We ran r2SCAN on CoNiIrGa (space group F-43m) and found that its reflectance trough wavelength is 470 nm and its dip reflectivity R_dip is 41 %.